Simulation summary

crystal & space group & system & theory & remark & result & experiment \\
\hline
MnCoNi2 intermetallic & I4/mmm & (1 0 0) surface, film 6.9 angstroms in thickness & PBEsol & - & D(E) averaged from about 0.2 eV below to about 0.2 eV above EF 1.459 states/eV per atom; spin polarization near the Fermi level -18.12 %; largest on-site spin moment 3.668 Bohr magnetons & - \\
Sr3In8Sn3 intermetallic & C2/m & neutral tin vacancy defect (Vac_Sn) (12-fold site), 28 atoms per supercell, pure elements as reference & PBEsol & - & E_form 0.66 eV & - \\
SnGeSi10 & P3m1 & - & GFN1-xTB (tight binding) & - & computed energy of the lowest unoccupied state relative to the highest occupied state 0.099 eV & - \\
Ag2CuGa2 intermetallic & I4mm & - & BEEF-vdW & - & D(E) averaged from about 0.4 eV below to about 0.4 eV above EF 0.312 states/eV per atom & - \\
LaYSc6 intermetallic & P-6m2 & - & LDA & - & D(E) averaged from about 0.4 eV below to about 0.4 eV above EF 1.760 states/eV per atom & - \\
(1 0 0)-oriented vanadium sesquioxide surface & C2/m & film 19.9 angstroms in thickness & r²SCAN & - & electron work function 4.99 eV & V2O3 (R-3c): work function 4.9 eV (average for clean surface) \\
(11-20)-oriented HfNbCSn surface & P-3m1 & film 8.2 angstroms in thickness & PBEsol & - & D(E) averaged from about 0.2 eV below to about 0.2 eV above EF 0.563 states/eV per atom & - \\
AgCuZn2 intermetallic & I-4m2 & neutral copper-on-zinc antisite (Cu_Zn) (site 1 of 2), 36-atom supercell & r²SCAN+SOC & - & D(E) averaged from about 0.4 eV below to about 0.4 eV above EF 0.235 states/eV per atom & - \\
Sc5PdNi4 intermetallic & P4/mmm & (1 1 0) surface, film 8.9 angstroms in thickness & HSE06 & doubtful: it includes the strain energy of another functional's geometry & surface energy 1.27 J m-2 & - \\
Ti3NiGe2Si2 & Pm & - & LDA & - & D(E) averaged from about 0.4 eV below to about 0.4 eV above EF 0.606 states/eV per atom & - \\
BaAu2VSe4 & I222 & - & SevenNet-l3i5 (machine-learned potential) & - & volume per atom 28.3 Å^3/atom & - \\
(0 0 1)-oriented Sr2O5I surface & C2 & film 16.9 angstroms in thickness & BEEF-vdW & doubtful: it includes the strain energy of another functional's geometry & surface energy 0.52 J m-2 & - \\